Formula	Symmetry	Theory	Calculated VBM–CBM gap [eV]
BiTe2Cl4	P-1	TASK	1.7
NaAgZn2In2S6	Pm	r2SCAN0	2.7